- monoclinic Ga₂SeSTe in Cc, No. 9, +3% shear strain between [010] and [001]: PBEsol (remark: doubtful) mean electron mass 0.34 m_e
- AgSbH6 in I4/mmm: HSE06 computed band gap 0.00 eV